Simulation summary

CsCeF5 (Immm); r2SCAN; average partial charge on cesium by Bader partitioning: 0.95 e; average partial charge on cerium by Bader partitioning: 2.64 e; average partial charge on fluorine by Bader partitioning: -0.72 e